Simulation summary

- (100)-oriented Sc2Te surface (space group C2/m), 22.5 Å thin film: PBEsol average DOS within approximately ±0.2 eV of the Fermi level 1.086 states/eV per atom
- Sc3RhNi2Sn3 (space group P-62m), (10-10) surface, 12.6 Å film: BEEF-vdW average DOS within approximately ±0.2 eV of the Fermi level 0.634 states/eV per atom
- ZrTaC (space group C2/m), (110) surface, 12.1 Å film: PBEsol average DOS within approximately ±0.2 eV of the Fermi level 0.734 states/eV per atom
- (10-10)-oriented Zr6RuIn surface (space group R-3), 9.3 Å thin film: optB88-vdW average DOS within approximately ±0.2 eV of the Fermi level 1.177 states/eV per atom
- (110)-oriented MgZrPdCu surface (space group F-43m), 9.1 Å thin film: r²SCAN+SOC average DOS within approximately ±0.2 eV of the Fermi level 0.736 states/eV per atom
- (11-20)-oriented SrIr2CuGa4 surface (space group R-3m), 6.3 Å thin film: r2SCAN average DOS within approximately ±0.2 eV of the Fermi level 0.521 states/eV per atom
- (110)-oriented YAg8 surface (space group I4/mmm), 12.4 Å thin film: HSE06 average DOS within approximately ±0.2 eV of the Fermi level 0.376 states/eV per atom
- Hf3C2N (space group P-3m1): r²SCAN+SOC average DOS within approximately ±0.2 eV of the Fermi level 0.148 states/eV per atom
- (001)-oriented Mg5YAg6 surface (space group P2/m), 14.2 Å thin film: PBEsol average DOS within approximately ±0.2 eV of the Fermi level 0.415 states/eV per atom
- (110)-oriented Rh2AgZn3 surface (space group P4/mmm), 8.6 Å thin film: r²SCAN+SOC average DOS within approximately ±0.2 eV of the Fermi level 0.400 states/eV per atom
- MgBi2 (space group C2/m): r2SCAN average DOS within approximately ±0.2 eV of the Fermi level 0.375 states/eV per atom
- 4H-Ag (space group P63/mmc), (11-20) surface, 8.6 Å film: r2SCAN (remark: doubtful) average DOS within approximately ±0.2 eV of the Fermi level 0.137 states/eV per atom
- (001)-oriented Cu2In surface (space group Cmcm), 4.3 Å thin film: r2SCAN (remark: doubtful) average DOS within approximately ±0.2 eV of the Fermi level 0.458 states/eV per atom
- (11-20)-oriented Ru6Pt surface (space group R-3m), 6.7 Å thin film: optB88-vdW average DOS within approximately ±0.2 eV of the Fermi level 1.339 states/eV per atom
- (11-20)-oriented AuInSb surface (space group P3m1), 12.2 Å thin film: SOGGA average DOS within approximately ±0.2 eV of the Fermi level 0.467 states/eV per atom
- Ru4Ni (space group Immm): LDA average DOS within approximately ±0.2 eV of the Fermi level 0.973 states/eV per atom
- FeCoZn, (110) film, about 10 Å thick: r2SCAN average DOS within approximately ±0.2 eV of the Fermi level 0.424 states/eV per atom, spin polarization ratio near the Fermi energy -34.56 %, maximum local spin moment 2.912 μ_B
- Sc3Cu (space group Immm), (010) surface, 9.5 Å film: PBEsol average DOS within approximately ±0.2 eV of the Fermi level 1.718 states/eV per atom
- (11-20)-oriented TiNbCAs surface (space group P-3m1), 8.1 Å thin film: PBEsol average DOS within approximately ±0.2 eV of the Fermi level 0.411 states/eV per atom
- ScRuIn (space group P-62m): HSE06 average DOS within approximately ±0.2 eV of the Fermi level 0.605 states/eV per atom
- (100)-oriented Pd7Ni5 surface (space group C2/m), 5.4 Å thin film: SOGGA average DOS within approximately ±0.2 eV of the Fermi level 1.595 states/eV per atom, spin polarization ratio near the Fermi energy -65.66 %, maximum local spin moment 0.877 μ_B
- CoMnS3 (space group P21/m): PBEsol+SOC average DOS within approximately ±0.2 eV of the Fermi level 0.458 states/eV per atom, maximum local spin moment 2.233 μ_B, largest orbital moment magnitude on any atom 0.002 μ_B
- Zr2Ru3PdSi3 (space group Amm2), (110) surface, 7.1 Å film: r²SCAN+SOC average DOS within approximately ±0.2 eV of the Fermi level 0.623 states/eV per atom
- Pd2P (space group Fm-3m), (311) surface, 8.5 Å film: r2SCAN average DOS within approximately ±0.2 eV of the Fermi level 0.646 states/eV per atom